{"compound": "zinc-blende InP", "system": "substitutional magnesium impurity at the indium site paired with a substitutional oxygen impurity at the phosphorus site (Mg_In–O_P), charge 0, C3v symmetry, local vibrational mode: the 4th highest of 4, 2-fold degenerate, in a phonon gap", "method": "DFT-r2SCAN", "remark": "its lab check passed, but had no case like this", "harmonic wavenumber [cm-1]": 202, "harmonic wavenumber (¹⁸O in place of ¹⁶O at the defect's O) [cm-1]": 200, "harmonic wavenumber (²⁶Mg in place of ²⁴Mg at the defect's Mg) [cm-1]": 199}
{"compound": "alpha-quartz SiO₂", "space_group": "P3₂21, no. 154", "system": "substitutional magnesium impurity at the silicon site paired with the lithium interstitial (Mg_Si–Liᵢ), charge +1, spin 1, about C2 symmetry, nucleus: Li with 4 O at 1.89 to 2.04 Å and 1 Mg at 2.58 Å, part of the defect, 4.06 Å from the atom with the most spin", "method": "DFT-HSE06", "remark": "the ground state is unsure", "principal ⁷Li hyperfine value (smallest in size) [MHz]": 0.45, "principal ⁷Li hyperfine value (middle in size) [MHz]": -0.47, "principal ⁷Li hyperfine value (largest in size) [MHz]": -0.49}
{"compound": "attack of H₃PO₄(aq) that breaks the Si–N bond of SiF₃-NHSiH₃ (a cluster representing silicon nitride)", "system": "4 further explicit waters, etchant at 1 mol/L, associative path", "method": "ωB97M-V/SMD//B3LYP-D4", "remark": "this method missed its lab check", "electronic energy of the fourth transition state relative to the separated reactants (H transfer) [kJ/mol]": -100.0, "electronic energy of the fourth intermediate relative to the separated reactants (adduct) [kJ/mol]": -103.2, "electronic energy of the fifth transition state relative to the separated reactants (Si-N breaks) [kJ/mol]": -50.1, "electronic energy of the product complex relative to the separated reactants [kJ/mol]": -110.6}
{"compound": "surface reaction CH₂CHCCCHCHC(ads) + O(ads) → CHCHCCCHCHC(ads) + OH(ads) on Ir(100)", "method": "rev-vdW-DF2", "remark": "not checked against measurements", "reaction energy (each species adsorbed separately) [eV]": -0.33}
{"compound": "the reaction Al(N(CH3)2)2F* → Al(N(CH3)2)2* + F* on Al-terminated D023-ZrAl3(110)", "method": "rev-vdW-DF2", "remark": "this method missed its lab check", "activation barrier from the adsorbed reactant [eV]": 0.56, "energy of the transition state relative to the gas-phase reactant [eV]": -2.54}
{"compound": "gaseous Mn(CF3)(CO)4", "system": "name: tetracarbonyl(trifluoromethyl)manganese", "method": "ωB97M-V//ωB97X-D3(BJ)", "remark": "not checked against measurements; far from the other functionals; a ground state's spin is unsure", "adiabatic ionization energy [eV]": 8.23}
{"compound": "polar Pca2₁ HfO₂ containing Sc on 6.25% of cation sites together with compensating O-site vacancies on 1.56% of O sites", "system": "clamped to the polar phase's (111) plane at +3% biaxial strain, in its own lowest orientation, one quasi-random Hf30Sc2O63 cell", "method": "DFT-r2SCAN", "remark": "not checked against measurements", "shortest edge of the pseudocubic cell [Å]": 5.094, "middle edge of the pseudocubic cell [Å]": 5.116, "longest edge of the pseudocubic cell [Å]": 5.315}
{"compound": "fluorinated wurtzite ZnO(10-10) slab with 11.9 F per nm² of surface", "system": "etch step HF(g) → F (on 3 Zn) + H (on 1 O), with the surface's O-Zn parted (HF splitting its H-F bond, starting over Zn and O), 1.34 nm² cell", "method": "rev-vdW-DF2//r2SCAN+rVV10", "remark": "not checked against measurements; a higher saddle may lie on the way; a lower path may exist; the saddle covers only a later part of the step; the surface is metastable, as it has a lower form", "activation barrier (from the start of the path) [eV]": 0.06, "transition-state energy (relative to the separated reactants) [eV]": -0.68, "overall barrier (largest rise from any state to a later one) [eV]": 0.06}
{"compound": "HfZrO4", "space_group": "Pc", "system": "C on O's site next to Ta on Hf's site, polar orthorhombic phase, Hf and Zr in alternate (001) planes, charge 0, spin 1/2, on the O site with 2 Hf and 1 Zr at a mean 2.11 Å, about C1 symmetry", "method": "DFT-HSE06", "remark": "this charge is never the stable one", "net spin on all the C atoms [electrons]": 0.68, "net spin on all the Hf atoms [electrons]": 0.01, "net spin on all the O atoms [electrons]": 0.23, "net spin on all the Ta atoms [electrons]": 0.07, "net spin on all the Zr atoms [electrons]": 0.01}
{"compound": "distorted cubic TaN(100) without adsorbates", "system": "Ta atom (bonded to 5 Cl, and to N and 2 Ta of the surface) of intact adsorbed TaCl5, coverage 0.65 per nm²", "method": "r2SCAN ΔSCF on r2SCAN+rVV10 geometries", "remark": "its lab check passed, but had no case like this; the thin slab distorts; the surface is metastable, as it has a lower form; the slab is probably too thin, so it may be 0.4 eV off; its calibration, in a metal, may not carry over; less sure for a transition metal in a compound", "core-level Ta 4f7/2 binding energy (from the Fermi level, calibrated to one measured line) [eV]": 23.77}
{"compound": "hydroxyl-covered monoclinic HfO₂(-111) with OH densities of 2.3 nm⁻² (terminal) and 2.3 nm⁻² (bridging)", "system": "C atom (bonded to 3 H and Zn, and to Hf of the surface) of intact adsorbed ZnMe2, coverage 0.76 per nm²", "method": "HSE06 ΔSCF on r2SCAN+rVV10 geometries", "remark": "not checked against measurements", "core-level C 1s binding-energy shift (relative to C bonded to 3 H and Zn in gaseous ZnMe2) [eV]": -0.80}
{"compound": "Si(100)-(2×1), with one Cl on each dimer atom", "system": "etch step Cl(g) → Cl (on its neighbour Si), with none of the surface's bonds parted (the first reaction of Cl• near the Si-Si back bond of (*O)(*Si)(*SiCl)SiCl; O inserted in one of its back bonds), 1.18 nm² cell", "method": "r2SCAN+rVV10", "remark": "this method missed its lab check on barriers; a structure isn't fully relaxed; another bond may react more easily; its electronic state is in doubt; semilocal DFT tends to lower or remove radicals' barriers; the etchant has already bound at the start; the path was followed in a higher electronic state; the saddle covers only part of the step; the saddle may be that of another motion", "reverse barrier [eV]": 0.12}